Simulation summary

crystal  symmetry  case  theory  remark  result
cubic Ca<sub>6</sub>SnO<sub>8</sub>  Fm-3m, cubic  Sn 3d5/2  DFT-HSE06  -  binding energy with respect to the top of the valence band 480.45 eV
orthorhombic CuScZrS<sub>4</sub>  Imma, orthorhombic  -  r2SCAN+SOC  The undoped crystal's own electrons and holes change the coefficient by 10 μV/K or more up to 10¹⁹ per cm³ at 300 K, up to 10²⁰ at 600 K and up to 10²⁰ at 900 K, and the second set's often at heavier doping and lower temperature too. Those values, of which some even have their sign reversed, hang on the gap, and on giving electrons and holes the same relaxation time. r2SCAN usually makes a gap too narrow. HSE06 gives these bands a gap of 0.74 eV  n<sub>i</sub>(300 K) 1.1e+18 cm^-3; n<sub>i</sub>(600 K) 9.8e+18 cm^-3; n<sub>i</sub>(900 K) 3e+19 cm^-3